RP-structured Sr2TiO4, (001) film at +1% biaxial strain, space group I4/mmm, the ideal Ruddlesden-Popper cell's axes a ≤ b, single domain at 0 K and fixed strain by GGA-PBEsol (remark: the same calculation in r2SCAN+rVV10 missed its lab check) → large-signal εr (E ⊥ film plane, ±1 MV/cm) 18.8, P_ind normal to the film (E = 1 MV/cm) 1.57 μC cm⁻², out-of-plane Wst at 1 MV/cm 0.77 J/cm³
V_O at the 180° (010) domain wall in orthorhombic Pca2_1 Hf0.5Zr0.5O2, with the tetragonal pattern kept and the polar layers in register, cations ordered in planes that alternate along c, charge 0, defect at (0.25, 0.25, 0.25) of the non-polar parent's cell, 4-fold O site, one defect per 53 Å² of wall, wall moving with oxygen staying in its cation tetrahedron by LDA on r²SCAN+rVV10 geometries (remark: not checked against measurements) → barrier to the wall stepping through the defect in the more favourable direction 0.051 eV, energy barrier for the domain wall to step through the defect in the harder direction 0.140 eV, overall energy barrier for the domain wall to pass the defect, easier direction 0.154 eV, overall energy barrier for the domain wall to pass the defect, harder direction 0.188 eV, Eb of the pristine domain wall (same wall area) 0.080 eV
clean (001) surface of monoclinic WO3, ordered monolayer of the phosphonic acid C12H27O3P (R-PO(OH)2 → RPO3H* + H*, R = dodecyl, H* on a surface anion), 1.84 molecules per nm², 1 per cell by rev-vdW-DF2 (remark: this kind of calculation missed its lab check; protons moved, so the layer isn't quite the equation's product) → monolayer thickness (top atom of the uncoated surface to top atom of the molecules, excluding H) 6.4 Å
a shorted capacitor of wurtzite AlN (0001) between O-ended RuO2(101) electrodes, 8 cation planes thick, rutile RuO2 strained to fit the film, single domain, planes counted from the interface that the polarization points away from by r²SCAN+rVV10 (remark: not checked against measurements; an electrode reconstructed; an interface reacted) → LDOS at EF (cation plane 1) 0.0097 per eV per cation, LDOS at EF (cation plane 2) 0.00086 per eV per cation, LDOS at EF (cation plane 3) 0.00010 per eV per cation, LDOS at EF (cation plane 4) 1.8e-05 per eV per cation, LDOS at EF (cation plane 5) 3.8e-05 per eV per cation, LDOS at EF (cation plane 6) 0.00025 per eV per cation
single Rh atom on freestanding pristine monolayer 1H-MoS2 by HSE06+rVV10 on r²SCAN+rVV10 geometries (remark: the same calculation in r2SCAN+rVV10 missed its lab check) → binding energy at the most stable site, relative to the free atom (positive = bound) 2.64 eV, relative energy of the permeation transition state (reference: isolated atom) 1.19 eV
free pair of neutral nitrogen and silicon atoms, lowest electronic state found, head-on collision, by centre-of-mass energy by scalar-relativistic ωB97M-V (remark: not checked against measurements) → closest-approach distance at 1000 eV 0.3051 Å
amorphous Ga-Zn-O with Ga:Zn = 1:5, metal atom (of those within 4 Å) whose 1s level changes most at an O vacancy (charge +2) by r2SCAN meta-GGA (remark: such values missed their lab check; a learned potential made the glass; some sites include a lasting rearrangement of the glass) → site-averaged magnitude of the ⁶⁷Zn NMR quadrupolar coupling C_Q (7 such Zn sites) 49.2 MHz, unsigned ⁶⁷Zn QCC (C_Q), min. over 7 Zn sites 28.4 MHz, upper end of the range of ⁶⁷Zn C_Q magnitudes across 7 sites occupied by zinc 57.4 MHz, site-to-site variation in the absolute ⁶⁷Zn quadrupole coupling constant C_Q (1σ, 7 zinc sites) 9.5 MHz
bare TiN(100), C atom (in CO; bonded to O, and to Ti of the surface) of the adsorbed product of the step Ru(dmbd)(CO)3 → Ru(dmbd)(CO)2* + CO* (dmbd = 2,3-dimethylbutadiene), coverage 0.86 per nm² by r²SCAN on r²SCAN+rVV10 geometries (remark: the product may have lower forms) → C Bader charge (ground state) 0.92 e, final-state Bader charge of C, including the core-hole charge 0.22 e, extra electrons in the adsorbate's Bader volumes with the core hole relative to the ground state (overestimate of charge transfer) 1.11
an isolated pair of neutral F and La atoms, lowest electronic state found, classical scattering by the repulsive part of the potential, by centre-of-mass energy by scalar-relativistic ωB97M-V (remark: not checked against measurements; the basis may hold a barely bound electron too tightly) → elastic momentum-transfer cross section Qm at 3000 eV 0.465 Å²
the reaction RhCl2* → RhCl* + Cl* on Rh(211) precovered with 5.6 CO per nm², 1.07 nm² cell by harmonic transition-state theory on rev-vdW-DF2 (remark: this method missed its lab check on clean surfaces' barriers) → base-10 logarithm of the forward reaction rate constant in s⁻¹ at 200 °C 8.5, base-10 logarithm of the forward reaction rate constant in s⁻¹ at 300 °C 9.2, base-10 logarithm of the forward reaction rate constant in s⁻¹ at 400 °C 9.7, log10 kb (s⁻¹ per site, unit coverages) at 300 °C 9.6
clean (0001)-oriented α-Al2O3 slab, etch step HF(g) → F (on 1 Al) + H (on 1 O) (HF splitting its H-F bond, starting over Al and O), 1.37 nm² cell by r²SCAN+rVV10 (remark: not checked against measurements; no saddle was found) → reaction barrier with respect to the path's starting point 0.00 eV
C2H2* on Si-terminated HfSi(210) (cell axes b < c < a) by detailed balance with unit sticking on optB88-vdW//rev-vdW-DF2 (remark: the same calculation in rev-vdW-DF2 missed its lab check on binding energies) → log10 of the thermal desorption rate constant k_des in s⁻¹ at 200 °C -6.7, log10 of the thermal desorption rate constant k_des in s⁻¹ at 300 °C -2.5, log10 of the thermal desorption rate constant k_des in s⁻¹ at 400 °C 0.4